Calculated properties

Task: estimate the r2SCAN meta-GGA result for AlSc$_2$N$_3$ (Immm, orthorhombic) (remark: without LO-TO splitting).
Answer: top zone-centre optical mode 639 cm⁻¹

Q: What does r2SCAN meta-GGA give for KAlSbH (R3m) (+2% biaxial strain in the (0001) plane, other dimensions held) (remark: without LO-TO splitting)?
A: The top zone-centre optical mode is 1602 cm⁻¹.

Q: What does MACE-MPA-0 (machine-learned potential) give for Si$_3$GeSn$_2$ (P3m1, trigonal) (remark: without LO-TO splitting)?
A: The top zone-centre optical mode is 378 cm⁻¹.

Q: What does HSE06 hybrid DFT give for ZnMg$_3$O (Pm$\bar{3}$m, cubic) (remark: without LO-TO splitting)?
A: The top zone-centre optical mode is 374 cm⁻¹.

Q: What does DFT (PBEsol) give for Ta$_4$C$_3$Si (Pmm2, orthorhombic) (remark: without LO-TO splitting)?
A: The top zone-centre optical mode is 629 cm⁻¹.

Q: What does DFT (PBEsol) give for BaSrAgBi (F-43m) (+1.5% biaxial strain in the (111) plane) (remark: without LO-TO splitting)?
A: The top zone-centre optical mode is 100 cm⁻¹.

Task: estimate the optPBE-vdW result for CdGaSn2 (P4/mmm) (remark: without LO-TO splitting).
Answer: top zone-centre optical mode 111 cm⁻¹

Q: What does r2SCAN meta-GGA give for Ga$_2$In$_3$B$_2$As$_7$ (R3m, rhombohedral) (remark: without LO-TO splitting)?
A: The top zone-centre optical mode is 632 cm⁻¹.

Q: What does DFT (PBEsol) give for Rh$_3$PtSr$_2$ (R$\bar{3}$m, rhombohedral) (remark: without LO-TO splitting)?
A: The top zone-centre optical mode is 223 cm⁻¹.

Q: What does r2SCAN+D3(BJ) give for Zr$_3$S$_5$Te (P3m1, trigonal) (+3% uniaxial strain along [11-20]) (remark: without LO-TO splitting)?
A: The top zone-centre optical mode is 334 cm⁻¹.

Task: estimate the HSE06 hybrid DFT result for La2Pt2O3N (Fmmm) (remark: without LO-TO splitting).
Answer: top zone-centre optical mode 805 cm⁻¹

Task: estimate the r2SCAN meta-GGA result for RuOsAs$_4$ (P2/m, monoclinic) (remark: without LO-TO splitting).
Answer: top zone-centre optical mode 313 cm⁻¹